DFT results

Hf3AlN (#63), temperature: 1200
functional: PET-MAD, by classical dynamics
average linear CTE (300–1200 K, MD with a universal MLIP): 9.3 ppm/K